Calculated properties

Q: What does DFT-PBEsol give for trigonal PdAg₂Cu₃Sn₆ in No. 156 (+2% [0001] uniaxial strain)?
A: The near-Fermi-level density of states (DOS, window half-width ≈ 0.4 eV) is 0.362 states/eV per atom, the E_strain is 2.569 meV per atom and the uniaxial stress (+ tensile, − compressive) is 2.144 GPa.

Q: What does DFT-r2SCAN give for monoclinic TiMo₄ in No. 12 (under biaxial strain of +3% in the (010) plane)?
A: The mean atomic volume is 16.2 Å³/atom.